Calculations on benzaldehyde adsorbed on amorphous SiO2 with 4.1 F per nm² (coverage 0.69 per nm², intact) with HSE06-D3//r2SCAN+rVV10 (remark: not checked against measurements; one small patch, and a learned potential made the glass; the surface is metastable, as it has a lower form) yield an adsorption energy (negative if bound) of -0.83 eV.
Calculations on BH3(ads) on bare α-phase Al2O3(0001) (coverage 0.73 per nm², intact) with rev-vdW-DF2//r2SCAN+rVV10 (remark: not checked against measurements; counts from the monomer, though the vapour can be largely dimers) yield an adsorption energy (negative if bound) of -1.85 eV.
With rev-vdW-DF2, we obtain for adsorbed TMA on clean gold (111) (coverage 0.86 per nm², intact) (remark: the same calculation in r2SCAN+rVV10 missed its lab check; the real surface's reconstruction is left out; counts from the monomer, though the vapour can be largely dimers) an adsorption energy (negative if bound) of -0.77 eV.
Calculations on adsorbed CF2 on the hydroxylated (-111) surface of monoclinic HfO2, with 2.3 terminal and 2.3 bridging OH groups per nm² (coverage 0.76 per nm², intact) with r2SCAN+rVV10 (remark: not checked against measurements; at best metastable, as a reacted form is lower in r2SCAN+rVV10; a bond of the surface opens) yield an adsorption energy (negative if bound) of -1.73 eV.